Relaxed structures from a DFT study of P on In's site near the interface of Al2O3 on In-terminated InP(001)

They can include metastable forms and reference structures, such as a clean host or a free molecule. Learned potentials proposed many of the starting structures, and made any amorphous part.

A periodic cell (Al58H2In55O98P49, charge +2), relaxed in r2SCAN:
262
Lattice="11.8136 0 0 0 11.8136 0 0.3338 0.4991 31.6408" pbc="T T T"
In 6.447 5.714 -0.001
In 0.516 0.137 0.061
O 7.898 10.854 0.113
In 8.984 3.055 0.155
In 2.758 3.314 0.236
In 11.509 6.288 0.171
In 6.066 0.035 0.429
In 8.923 9.225 0.908
In 2.926 9.078 0.98
P 4.513 4.76 1.561
P 7.405 1.778 1.708
P 10.28 4.646 1.706
P 1.536 1.712 1.827
P 7.302 7.488 1.769
P 1.35 7.409 1.852
P 10.645 10.78 1.862
P 4.536 10.633 2.032
In 5.886 3.273 3.15
In 8.957 0.301 3.202
In 11.805 3.188 3.192
In 3.049 6.073 3.229
In 8.83 6.088 3.256
In 0.036 9.106 3.32
In 2.963 0.319 3.389
In 5.955 8.986 3.369
P 1.524 4.616 4.701
P 10.345 7.576 4.727
P 7.483 10.57 4.693
P 4.524 1.775 4.755
P 10.349 1.77 4.768
P 7.364 4.639 4.76
P 4.4 7.586 4.805
P 1.538 10.553 4.815
In 5.982 0.222 6.18
In 11.82 0.24 6.203
In 2.982 3.18 6.22
In 8.86 3.195 6.245
In 5.917 6.122 6.24
In 11.859 6.11 6.176
In 8.902 9.08 6.201
In 2.98 9.09 6.302
P 1.502 1.7 7.703
P 7.41 1.692 7.736
P 4.438 4.65 7.727
P 10.366 4.667 7.713
P 1.478 7.58 7.73
P 7.404 7.625 7.699
P 4.495 10.589 7.722
P 10.358 10.559 7.7
In 2.984 0.239 9.174
In 8.892 0.205 9.185
In 5.921 3.182 9.181
In 11.834 3.165 9.172
In 2.959 6.106 9.192
In 8.876 6.148 9.164
In 5.945 9.092 9.191
In 11.796 9.06 9.171
P 1.475 10.549 10.626
P 4.438 1.732 10.69
P 10.374 1.677 10.683
P 1.468 4.646 10.699
P 7.395 4.681 10.67
P 4.465 7.577 10.658
P 10.32 7.603 10.708
P 7.428 10.55 10.706
In 2.93 9.039 12.043
In 5.96 0.271 12.111
In 8.894 3.198 12.089
In 11.827 11.974 12.142
In 2.952 3.191 12.168
In 5.927 6.136 12.177
In 11.782 6.102 12.158
In 8.845 9.048 12.209
P 4.429 10.525 13.458
P 1.497 1.64 13.631
P 7.43 1.776 13.606
P 1.454 7.62 13.608
P 10.329 4.615 13.684
P 4.401 4.708 13.69
P 10.357 10.505 13.7
P 7.363 7.588 13.77
In 3.074 11.983 14.977
In 8.866 0.252 15.052
In 11.826 3.093 15.089
In 5.892 3.189 15.081
In 2.877 6.191 15.123
In 5.851 9.226 15.063
In 8.868 6.063 15.199
In 11.799 8.973 15.168
P 4.661 1.448 16.47
P 7.269 10.749 16.508
P 1.527 4.563 16.554
P 4.217 7.872 16.644
P 1.55 10.556 16.575
P 10.407 1.575 16.652
P 7.244 4.695 16.714
P 10.467 7.4 16.782
In 8.788 9.079 17.571
In 3.046 2.859 17.69
P 2.729 9.134 17.778
In 8.702 2.955 17.974
In 6.035 6.594 18.057
In 11.567 5.354 18.178
In 0.277 0.392 18.261
O 1.639 8.141 18.27
In 6.069 0.346 18.471
H 10.005 4.364 18.558
O 7.212 8.157 18.637
O 1.472 1.994 18.802
O 3.339 9.918 18.929
O 7.807 1.45 19.132
O 4.436 3.283 19.162
O 8.629 10.25 19.347
O 3.507 6.021 19.608
O 4.255 0.674 19.699
Al 0.83 8.277 19.836
O 0.689 4.572 19.918
O 11.194 9.217 19.937
O 5.795 10.396 19.944
Al 4.638 4.777 20.006
O 6.128 5.772 19.997
Al 7.188 9.327 19.987
O 11.574 11.68 20.18
Al 1.108 2.875 20.277
Al 4.11 10.845 20.32
Al 10.051 10.672 20.351
O 11.746 6.992 20.691
Al 4.359 2.185 20.751
O 2.227 8.295 20.931
Al 7.948 1.423 20.962
O 11.352 2.451 20.953
O 6.226 2.147 21.105
Al 3.135 6.8 21.092
O 2.59 2.907 21.235
O 9.509 0.463 21.309
Al 0.457 5.486 21.398
O 7.139 8.227 21.411
O 8.514 3.088 21.63
O 4.74 3.983 21.594
Al 6.205 6.695 21.556
Al 10.798 8.376 21.587
O 9.461 9.614 21.671
Al 11.335 0.808 21.837
O 3.118 10.602 21.827
Al 10.233 3.263 22.12
Al 6.656 3.661 22.123
O 2.131 5.639 22.054
O 4.542 6.925 22.119
O 7.295 11.944 22.135
O 4.258 1.051 22.31
O 10.883 4.912 22.352
O 1.22 0.904 22.525
Al 2.108 9.227 22.49
Al 3.05 4.066 22.592
O 6.888 5.42 22.575
O 9.761 7.383 22.636
O 0.29 9.073 22.616
Al 8.37 8.591 22.748
Al 5.928 1.022 22.826
Al 8.915 11.502 23.022
Al 2.8 12.048 22.991
O 10.806 11.46 23.206
O 10.956 2.28 23.401
O 6.461 2.645 23.554
O 1.567 3.74 23.728
Al 10.187 6.015 23.652
O 2.821 8.089 23.682
O 4.119 4.743 23.863
O 8.483 9.993 23.912
Al 1.039 2.031 23.953
Al 3.777 6.56 23.979
Al 11.763 10.241 23.962
O 8.787 1.133 24.129
O 7.552 7.703 24.064
O 1.807 10.365 24.111
Al 7.158 6.014 24.277
O 8.879 5.185 24.44
O 2.765 1.226 24.51
O 6.12 0.411 24.58
O 11.679 6.361 24.556
Al 7.282 1.73 24.805
Al 1.138 5.107 24.868
O 5.278 6.845 24.852
Al 10.249 1.641 25.095
Al 2.387 8.977 25.165
Al 8.13 8.955 25.34
O 12.038 1.414 25.389
Al 4.995 4.524 25.386
O 6.732 4.741 25.425
O 2.572 5.973 25.351
O 10.981 9.575 25.38
O 6.334 9.566 25.601
O 9.428 7.595 25.749
O 10.184 3.328 25.949
Al 8.476 4.126 25.903
Al 11.34 7.777 25.86
Al 3.654 1.38 26.055
O 4.577 2.941 26.117
Al 5.387 8.161 26.063
Al 6.047 11.238 26.066
O 7.79 2.496 26.244
O 1.23 8.335 26.305
O 3.705 8.765 26.284
O 1.022 4.277 26.437
O 9.697 0.468 26.469
O 4.528 11.801 26.731
O 8.578 9.728 26.916
Al 10.249 10.529 26.884
Al 0.72 0.98 26.992
O 4.471 5.311 26.988
Al 2.6 5.086 27.146
Al 11.383 3.603 27.238
O 11.094 6.542 27.181
Al 9.325 6.648 27.241
O 6.579 7.439 27.219
O 12.04 11.174 27.22
O 2.36 1.442 27.298
O 8.647 5.047 27.435
O 6.903 12.093 27.401
Al 8.399 1.283 27.592
Al 2.584 8.108 27.691
Al 4.796 3.634 27.888
O 11.505 2.002 28.028
O 1.916 6.448 28.074
Al 5.557 6.318 28.239
Al 7.665 8.859 28.275
O 3.055 3.794 28.365
O 10.808 9.422 28.409
O 4.165 7.567 28.451
Al 5.368 12.164 28.54
O 4.867 2.067 28.618
O 6.155 4.616 28.61
Al 12.084 6.149 28.556
O 6.092 9.675 28.619
O 8.846 7.474 28.666
O 8.574 2.678 28.75
O 11.673 4.443 28.811
O 1.995 9.53 28.808
Al 0.401 10.374 28.762
Al 3.046 1.919 28.938
Al 7.882 4.253 28.907
O 9.203 12.118 29.022
O 3.67 11.943 29.331
Al 10.64 1.239 29.413
Al 5.156 8.546 29.547
Al 10.02 8.402 29.686
O 11.481 7.124 29.808
O 8.481 9.544 29.778
O 6.085 7.072 29.91
O 11.785 11.725 29.879
Al 3.008 10.493 29.951
Al 8.042 11.212 30.001
O 6.438 12.024 30.015
O 1.725 2.161 30.14
Al 0.558 3.506 30.179
O 8.11 4.834 30.612
O 10.9 2.498 30.72
O 4.146 9.349 30.69
H 4.275 3.006 30.872
O 1.274 4.753 31.2
O 10.373 8.434 31.442
O 2.089 10.818 31.406

A periodic cell (Al58H2In55O98P49), relaxed in r2SCAN:
262
Lattice="11.8136 0 0 0 11.8136 0 0.3338 0.4991 31.6408" pbc="T T T"
In 6.447 5.71 -0.003
In 0.497 0.131 0.068
In 8.978 3.053 0.144
O 7.902 10.854 0.102
In 2.753 3.303 0.218
In 11.503 6.289 0.154
In 6.067 0.028 0.43
In 8.921 9.223 0.904
In 2.927 9.075 0.993
P 4.53 4.727 1.541
P 7.422 1.761 1.699
P 10.298 4.629 1.689
P 1.556 1.694 1.815
P 1.365 7.38 1.834
P 7.325 7.465 1.762
P 10.656 10.757 1.856
P 4.559 10.608 2.034
In 5.907 3.251 3.146
In 8.977 0.282 3.201
In 11.83 3.17 3.185
In 3.076 6.041 3.211
In 8.858 6.066 3.254
In 0.056 9.079 3.311
In 2.984 0.299 3.387
In 5.984 8.956 3.372
P 4.566 1.736 4.741
P 10.391 1.733 4.749
P 1.573 4.577 4.68
P 7.405 4.599 4.742
P 10.387 7.539 4.715
P 7.528 10.527 4.677
P 4.444 7.53 4.784
P 1.575 10.51 4.793
In 6.028 0.175 6.173
In 11.861 0.197 6.199
In 3.029 3.139 6.22
In 8.905 3.153 6.237
In 0.107 6.076 6.166
In 5.968 6.074 6.244
In 8.95 9.041 6.205
In 3.023 9.035 6.279
P 1.563 1.639 7.678
P 7.474 1.629 7.708
P 4.505 4.587 7.716
P 10.444 4.61 7.666
P 1.548 7.529 7.714
P 7.471 7.565 7.682
P 4.556 10.509 7.675
P 10.418 10.507 7.69
In 3.044 0.144 9.14
In 8.982 6.093 9.141
In 8.95 0.151 9.195
In 5.987 3.101 9.184
In 11.898 3.113 9.158
In 3.04 6.054 9.196
In 6.004 9.027 9.184
In 11.875 9.014 9.176
P 4.522 1.585 10.634
P 7.522 4.592 10.595
P 1.555 10.495 10.625
P 10.457 1.619 10.657
P 1.555 4.571 10.661
P 4.547 7.515 10.65
P 10.432 7.53 10.678
P 7.49 10.474 10.679
In 3.018 3.038 12.091
In 8.982 3.13 12.098
In 6.096 6.064 12.115
In 3.004 8.973 12.07
In 6.01 11.957 12.148
In 11.923 6.055 12.166
In 8.946 8.983 12.178
In 11.907 11.938 12.163
P 4.62 4.464 13.447
P 4.504 10.404 13.524
P 7.532 1.649 13.564
P 10.436 4.574 13.643
P 1.595 7.525 13.635
P 10.443 10.443 13.65
P 1.559 1.618 13.662
P 7.516 7.503 13.697
In 3.287 6.026 14.882
In 3.058 11.844 15.009
In 6.045 3.095 15.058
In 5.899 8.953 15.111
In 8.94 11.96 15.07
In 11.813 3.052 15.155
In 9.047 6.045 15.22
In 11.829 8.886 15.17
P 1.816 4.495 16.342
P 4.745 1.328 16.415
P 7.314 10.617 16.472
P 7.485 4.515 16.636
P 4.418 7.471 16.555
P 1.424 10.579 16.591
P 10.391 1.553 16.674
P 10.615 7.357 16.823
In 3.116 2.709 17.607
In 8.893 9.019 17.593
In 6.289 6.423 17.834
P 2.76 9.456 18
In 0.286 0.405 18.243
In 8.848 2.954 18.151
In 1.505 5.957 18.302
O 1.662 8.202 18.392
In 6.093 12.065 18.42
O 7.292 8.059 18.605
O 1.475 2.043 18.772
O 4.352 3.372 19.132
O 7.748 1.385 19.15
H 9.621 3.945 19.332
O 2.494 10.332 19.346
O 8.513 10.25 19.384
O 4.298 0.726 19.74
O 3.221 6.049 19.667
O 5.545 10.239 19.817
O 0.715 4.698 19.862
O 5.946 5.9 19.914
Al 0.911 8.628 19.948
Al 7.051 9.278 19.876
Al 4.52 4.87 19.963
O 11.127 9.327 19.954
Al 1.08 2.979 20.204
O 11.479 11.771 20.169
Al 9.953 10.747 20.338
Al 3.94 10.916 20.336
Al 4.338 2.283 20.717
O 11.883 7.192 20.76
Al 7.892 1.47 20.949
O 11.371 2.532 20.972
O 6.197 2.255 21.108
O 2.3 8.437 21.067
O 2.534 2.973 21.212
Al 3.04 6.884 21.208
O 9.459 0.538 21.341
Al 0.403 5.595 21.344
O 7.086 8.272 21.385
Al 6.146 6.739 21.494
O 4.666 4.089 21.555
Al 10.792 8.478 21.591
O 8.47 3.122 21.694
O 9.444 9.726 21.727
Al 11.306 0.861 21.807
O 3.153 10.723 21.994
Al 10.204 3.328 22.087
Al 6.663 3.721 22.117
O 2.059 5.695 22.126
O 4.502 6.935 22.133
O 7.221 11.997 22.12
O 4.217 1.254 22.326
O 10.844 4.992 22.302
O 1.179 0.95 22.547
O 6.862 5.486 22.531
Al 3.005 4.107 22.577
O 9.742 7.464 22.62
O 0.283 9.207 22.613
Al 2.12 9.344 22.616
Al 8.323 8.659 22.717
Al 5.885 1.119 22.805
Al 2.806 0.403 22.978
Al 8.875 11.539 23.002
O 10.769 11.557 23.261
O 10.909 2.371 23.414
O 6.417 2.726 23.567
Al 10.157 6.074 23.613
O 1.538 3.773 23.743
O 2.808 8.129 23.754
Al 0.961 2.091 23.946
O 4.082 4.764 23.874
O 8.417 10.049 23.921
Al 3.746 6.581 24.006
O 7.53 7.748 24.046
Al 11.723 10.313 23.993
O 8.727 1.167 24.128
Al 7.127 6.062 24.243
O 1.734 10.363 24.243
O 8.856 5.233 24.417
O 2.727 1.273 24.535
O 6.055 0.474 24.571
O 11.637 6.402 24.555
Al 7.233 1.779 24.798
Al 1.099 5.142 24.858
O 5.255 6.885 24.851
Al 10.206 1.658 25.061
Al 2.333 8.987 25.241
Al 8.097 8.988 25.328
O 11.995 1.451 25.39
Al 4.982 4.517 25.371
O 6.712 4.785 25.4
O 2.534 5.995 25.373
O 10.931 9.593 25.388
O 6.292 9.594 25.605
O 9.383 7.621 25.761
Al 8.447 4.158 25.877
Al 11.293 7.797 25.869
O 10.138 3.344 25.951
Al 6.017 11.274 26.039
Al 3.633 1.391 26.058
O 4.572 2.943 26.119
Al 5.351 8.188 26.066
O 7.744 2.533 26.245
O 3.665 8.758 26.348
O 0.98 4.299 26.43
O 1.176 8.333 26.372
O 9.664 0.487 26.457
O 4.502 11.808 26.735
O 8.536 9.748 26.92
Al 10.208 10.547 26.88
Al 0.695 0.99 26.975
O 4.451 5.314 26.978
Al 2.572 5.09 27.131
Al 11.35 3.603 27.224
O 11.049 6.538 27.176
Al 9.283 6.658 27.235
O 6.532 7.461 27.231
O 12.009 11.187 27.218
O 2.336 1.441 27.3
O 8.601 5.061 27.426
O 6.879 12.108 27.388
Al 8.373 1.303 27.574
Al 2.551 8.092 27.737
Al 4.771 3.637 27.882
O 11.485 2.005 28.023
O 1.886 6.431 28.093
Al 5.524 6.322 28.244
O 3.029 3.793 28.349
Al 7.628 8.868 28.272
O 10.779 9.429 28.402
Al 12.045 6.138 28.54
O 4.125 7.543 28.507
Al 5.35 12.16 28.534
O 4.845 2.067 28.612
O 6.124 4.621 28.617
O 6.056 9.685 28.631
O 8.544 2.683 28.747
O 8.812 7.481 28.664
O 11.636 4.435 28.806
O 1.966 9.529 28.835
Al 0.376 10.374 28.752
Al 3.027 1.916 28.934
Al 7.854 4.258 28.897
O 9.189 12.123 29.006
O 3.654 11.941 29.334
Al 10.631 1.232 29.405
Al 5.138 8.544 29.561
Al 9.995 8.405 29.675
O 11.449 7.116 29.794
O 8.456 9.549 29.772
O 6.085 7.08 29.914
O 11.77 11.718 29.88
Al 2.989 10.496 29.965
Al 8.033 11.22 29.991
O 6.43 12.032 30.01
O 1.705 2.154 30.131
Al 0.542 3.5 30.165
O 8.103 4.833 30.6
O 10.887 2.489 30.712
O 4.131 9.355 30.7
H 4.254 3.007 30.83
O 1.268 4.743 31.182
O 10.37 8.445 31.425
O 2.087 10.824 31.427

A periodic cell (Al58H2In55O98P49, charge +1, net moment 1 μB), relaxed in r2SCAN:
262
Lattice="11.8136 0 0 0 11.8136 0 0.3338 0.4991 31.6408" pbc="T T T"
In 0.511 0.138 0.064
In 8.98 3.068 0.148
O 7.903 10.859 0.11
In 2.757 3.324 0.232
In 11.506 6.301 0.164
In 6.071 0.039 0.435
In 8.928 9.233 0.916
In 2.93 9.081 0.98
P 4.524 4.759 1.553
P 7.417 1.782 1.704
P 10.29 4.649 1.697
P 1.549 1.713 1.818
P 1.36 7.405 1.844
P 7.314 7.487 1.764
P 10.655 10.782 1.861
P 4.547 10.628 2.03
In 5.902 3.277 3.149
In 8.972 0.308 3.205
In 11.822 3.192 3.19
In 3.068 6.073 3.226
In 8.847 6.09 3.256
In 0.053 9.107 3.318
In 2.977 0.321 3.389
In 5.972 8.984 3.373
P 4.55 1.769 4.745
P 1.554 4.611 4.69
P 10.37 7.573 4.719
P 7.51 10.564 4.684
P 10.375 1.767 4.762
P 7.39 4.633 4.753
P 4.427 7.574 4.801
P 1.56 10.548 4.808
In 6.012 0.217 6.178
In 11.847 0.236 6.208
In 3.014 3.175 6.22
In 8.889 3.193 6.248
In 0.085 6.113 6.17
In 5.952 6.113 6.247
In 8.933 9.079 6.204
In 3.007 9.084 6.299
P 1.541 1.69 7.692
P 7.446 1.678 7.726
P 4.481 4.631 7.722
P 10.418 4.661 7.689
P 1.518 7.574 7.727
P 7.448 7.613 7.692
P 4.53 10.576 7.702
P 10.392 10.551 7.7
In 3.024 0.223 9.168
In 8.924 0.197 9.198
In 5.961 3.157 9.193
In 11.879 3.165 9.167
In 3.01 6.096 9.192
In 8.952 6.149 9.156
In 5.981 9.081 9.182
In 11.842 9.061 9.183
P 7.481 4.656 10.623
P 4.518 7.563 10.646
P 1.529 10.546 10.629
P 4.481 1.69 10.687
P 10.428 1.672 10.663
P 1.53 4.629 10.686
P 10.388 7.594 10.711
P 7.452 10.532 10.694
In 5.977 0.217 12.145
In 8.954 3.185 12.092
In 6.047 6.129 12.127
In 2.979 9.02 12.05
In 2.999 3.158 12.168
In 11.885 6.107 12.169
In 8.89 9.047 12.204
In 11.885 11.993 12.15
P 4.458 10.464 13.515
P 7.482 1.733 13.568
P 4.552 4.649 13.58
P 10.4 4.63 13.65
P 1.539 7.619 13.642
P 1.53 1.659 13.676
P 7.444 7.563 13.743
P 10.398 10.529 13.655
In 3.167 6.217 15.009
In 3.02 11.883 15.018
In 8.906 0.243 15.062
In 11.777 3.093 15.136
In 5.988 3.158 15.07
In 5.89 9.107 15.112
In 9.001 6.09 15.22
In 11.753 8.954 15.152
P 1.859 4.437 16.329
P 4.773 1.31 16.397
P 7.343 10.672 16.488
P 7.449 4.557 16.646
P 1.384 10.594 16.639
P 10.342 1.645 16.682
P 4.388 7.707 16.748
P 10.602 7.371 16.793
In 3.14 2.617 17.64
In 8.919 9.044 17.557
P 2.688 9.148 17.704
In 6.33 6.46 17.902
In 11.999 0.46 18.238
In 8.818 3.026 18.197
O 1.627 8.052 18.318
In 1.501 5.722 18.35
In 6.152 12.08 18.427
O 7.368 8.072 18.635
O 1.475 2.015 18.788
O 3.215 9.924 18.927
O 4.365 3.316 19.15
O 7.776 1.411 19.165
O 8.609 10.266 19.337
H 9.592 4.034 19.362
O 4.28 0.678 19.69
O 3.228 5.974 19.651
O 0.707 4.602 19.927
O 5.957 5.868 19.927
Al 0.807 8.386 19.872
Al 7.188 9.286 19.918
O 5.759 10.323 19.867
Al 4.546 4.813 19.976
O 11.152 9.266 19.951
O 11.529 11.723 20.185
Al 1.095 2.889 20.26
Al 10.003 10.716 20.349
Al 4.083 10.832 20.256
Al 4.343 2.203 20.732
O 11.793 7.066 20.75
Al 7.902 1.438 20.969
O 11.356 2.482 20.977
O 2.223 8.366 20.95
O 6.19 2.197 21.121
O 2.562 2.911 21.238
Al 3.036 6.842 21.179
O 9.474 0.496 21.336
Al 0.39 5.51 21.4
O 7.11 8.238 21.395
Al 6.158 6.717 21.505
O 4.684 4.043 21.569
Al 10.776 8.42 21.6
O 8.462 3.083 21.709
O 9.433 9.655 21.685
Al 11.309 0.827 21.832
O 3.119 10.646 21.826
Al 10.194 3.276 22.111
Al 6.643 3.683 22.133
O 2.064 5.659 22.114
O 4.498 6.92 22.093
O 7.247 11.969 22.145
O 4.229 1.121 22.314
O 10.832 4.931 22.349
O 1.19 0.908 22.536
O 6.853 5.455 22.542
Al 2.096 9.289 22.511
Al 3.019 4.071 22.588
O 9.739 7.419 22.639
O 0.273 9.131 22.616
Al 8.332 8.62 22.734
Al 5.891 1.063 22.829
Al 8.881 11.525 23.022
Al 2.793 12.096 22.967
O 10.775 11.499 23.234
O 10.925 2.309 23.41
O 6.404 2.685 23.578
Al 10.15 6.041 23.646
O 1.546 3.741 23.738
O 2.801 8.102 23.675
O 4.09 4.746 23.87
O 8.448 10.018 23.914
Al 1.003 2.042 23.951
Al 3.743 6.561 23.998
Al 11.742 10.277 23.972
O 8.745 1.151 24.14
O 7.532 7.726 24.06
O 1.787 10.373 24.132
Al 7.113 6.042 24.256
O 8.842 5.21 24.433
O 2.742 1.227 24.514
O 6.077 0.44 24.587
O 11.647 6.374 24.552
Al 7.244 1.756 24.81
O 5.258 6.878 24.825
Al 1.107 5.117 24.858
Al 10.221 1.653 25.083
Al 2.362 8.98 25.167
Al 8.111 8.971 25.332
O 12.011 1.429 25.392
Al 4.981 4.484 25.371
O 6.704 4.762 25.409
O 2.538 5.99 25.35
O 10.96 9.589 25.381
O 6.314 9.583 25.6
O 9.408 7.61 25.748
O 10.154 3.342 25.949
Al 8.449 4.147 25.891
Al 11.315 7.788 25.856
Al 5.369 8.177 26.049
Al 3.635 1.366 26.053
O 4.567 2.92 26.119
Al 6.03 11.253 26.064
O 7.758 2.52 26.25
O 1.206 8.34 26.309
O 3.682 8.764 26.283
O 0.996 4.287 26.431
O 9.677 0.482 26.468
O 4.509 11.794 26.743
O 8.557 9.741 26.914
Al 10.227 10.541 26.881
Al 0.701 0.989 26.988
O 4.451 5.302 26.963
Al 2.578 5.088 27.135
Al 11.36 3.608 27.232
O 11.071 6.549 27.177
Al 9.302 6.659 27.234
O 6.555 7.445 27.206
O 12.022 11.182 27.217
O 2.344 1.438 27.298
O 8.618 5.062 27.428
O 6.887 12.105 27.4
Al 8.382 1.298 27.589
Al 2.564 8.107 27.689
Al 4.776 3.632 27.883
O 11.489 2.009 28.026
O 1.896 6.449 28.069
Al 5.538 6.319 28.222
Al 7.645 8.87 28.27
O 3.035 3.795 28.352
O 4.145 7.56 28.447
O 10.79 9.431 28.404
Al 12.063 6.152 28.548
Al 5.354 12.163 28.544
O 4.851 2.068 28.622
O 6.133 4.62 28.6
O 6.068 9.678 28.611
O 8.554 2.688 28.749
O 8.826 7.484 28.66
O 11.655 4.446 28.807
O 1.979 9.531 28.805
Al 0.385 10.379 28.756
Al 3.031 1.917 28.937
Al 7.862 4.263 28.9
O 9.193 12.13 29.02
O 3.657 11.943 29.336
Al 10.634 1.243 29.414
Al 5.139 8.543 29.537
Al 10.003 8.411 29.68
O 11.462 7.127 29.8
O 8.463 9.553 29.77
O 6.074 7.074 29.897
O 11.777 11.727 29.877
Al 2.993 10.491 29.951
Al 8.037 11.221 30.001
O 6.43 12.024 30.018
O 1.711 2.161 30.134
Al 0.55 3.511 30.173
O 8.1 4.843 30.602
O 10.891 2.504 30.716
O 4.131 9.345 30.682
H 4.261 3.034 30.843
O 1.272 4.758 31.187
O 10.37 8.452 31.431
O 2.082 10.816 31.409
In 6.775 6.224 31.633
